Calculated properties

crystal & case & theory & remark & transition-state destabilization relative to the clean surface, both energies referenced to the gas (positive = less stable) [eV] \\
\hline
reaction MoCp(CO)2(NO)* → MoCp(CO)(NO)* + CO* on Mo(110) precovered with 11.4 O per nm² & periodic surface cell of 1.75 square nanometres & rev-vdW-DF2 & this method missed its lab check on clean surfaces' barriers; the layer has a lower arrangement that the search missed; the barrier may be too high, as the path starts above the reactants' lowest state; the layer rearranges into a higher form than its reference, and a lower one may exist; the clean surface's cell may differ in width & 3.66 \\
reaction Ru(chd)(CO)3* → Ru(CO)3* + chd* on Ru(0001) precovered with 7.5 NH per nm² & 1.59 nm² cell, chd: 1,3-cyclohexadiene & rev-vdW-DF2 & this method missed its lab check on clean surfaces' barriers; only an estimate, as no saddle converged; the clean surface's value is doubtful & 1.11 \\
the reaction Ti(N(CH3)2)4* → Ti(N(CH3)2)3* + N(CH3)2* on Si-terminated C54-TiSi2(111) precovered with 8.8 Si per nm² & 1.82 nm² cell & rev-vdW-DF2 & this method missed its lab check on clean surfaces' barriers; the barrier may be far too high, as the path may not begin at the reactant's lowest pose; the search may have missed a lower arrangement of the layer; the clean surface was searched harder than the layer; DFT didn't follow the whole path; it binds differently on the clean surface; the clean surface's cell may differ in width & 0.72 \\
acac ligand detachment from Rh(acac)3* to give Rh(acac)2* + acac* on Rh(111) with Si preadsorbed at 10.2 × 10¹⁴ atoms/cm² & 1.57 nm² cell, acac: acetylacetonate & r²SCAN+rVV10//rev-vdW-DF2 & the same calculation in rev-vdW-DF2 missed its lab check on clean surfaces' barriers; the saddle is mainly another motion than the bond's breaking; the slab's lower magnetic state isn't used; the clean surface's value is doubtful & 0.18 \\
reaction Co(CO)2* → Co(CO)* + CO* on Co/Si-terminated CoSi(100) precovered with 8.5 SiCl per nm² & periodic surface cell of 1.17 square nanometres & rev-vdW-DF2 & this method missed its lab check on clean surfaces' barriers; the layer rearranges into a higher form than its reference, and a lower one may exist; the search may have missed a lower arrangement of the layer; only an estimate, as no saddle converged; the clean surface's value is doubtful & 0.96 \\
reaction Cu(acac)2* → Cu(CH3C(O)CHC(CH2)O)(acac)* + H* on Al-terminated θ-CuAl2(001) precovered with 1.1 acac per nm² & 1.83 nm² cell, acac: acetylacetonate & rev-vdW-DF2 & this method missed its lab check on clean surfaces' barriers; the clean surface's value is doubtful & -0.42 \\
the reaction N2H4* → NH2NH* + H* on Ir(111) precovered with 1.9 (MeCp) per nm² & 1.61 nm² cell & rev-vdW-DF2 & this method missed its lab check on clean surfaces' barriers; the clean surface's cell may differ in width & 0.53 \\
reaction Ni(CH2CHCH2)(Cp)* → Ni(Cp)* + CH2CHCH2* on Al/Ni-terminated NiAl(110) precovered with 2.1 CH2CHCH2 per nm² & periodic surface cell of 0.94 square nanometres & rev-vdW-DF2 & this method missed its lab check on clean surfaces' barriers; DFT didn't follow the whole path; the clean surface's value is doubtful & -0.32 \\